First-principles data

| crystal | symmetry | system | functional | result |
|---|---|---|---|---|
| Ga4PAs3 | P3m1 | neutral P-on-Ga antisite (site 6 of 8), 48-atom cell | r2SCAN | M_tot per cell 0.000 Bohr magnetons; maximum local spin moment 0.000 Bohr magnetons |
| Hf2ZrN2 (hafnium zirconium nitride) | R3m | - | PBEsol | density of states within about 0.2 eV of the Fermi energy 0.687 states/eV per atom; Hill shear modulus 42.57 GPa; VRH Young's modulus 119.3 GPa; elastic tensor component C11 353.1 GPa; elastic tensor component C12 96.65 GPa; elastic tensor component C13 135.2 GPa |